1. ZnPt (space group #187), in the LiPt lattice: DFT-PBEsol N(E) within ~0.2 eV of E$_{F}$ 0.504 states/eV per atom, Fermi-surface average of v$_{F}$ 7.090 10⁵ m/s, orientationally averaged unscreened plasma frequency 8.083 eV, bare in-plane plasma frequency ω$_{p}$,ab 7.353 eV, intraband plasma energy for polarisation parallel to the c axis 9.375 eV, direction-averaged resistivity scaling figure of merit (ρ$_{0λ}$) 6.909 10⁻¹⁶ Ω m²